With r2SCAN, we obtain for the Σ = 9 (114) symmetric tilt boundary about [1-10] in bcc tungsten decorated with interstitial oxygen (GB area per O atom 0.21 nm², pulled perpendicular to the GB at 0 K with Poisson contraction suppressed, GBs spaced 13 Å apart in a 34-site bicrystal of minimum transverse size 4.5 Å, strain referred to the length L0 of the pure bicrystal) a distance between the O-W neighbours that the load stretches most (at 0% strain) of 2.18 Å and a largest inscribed sphere radius at 0% strain, with atoms treated as points of 2.1 Å.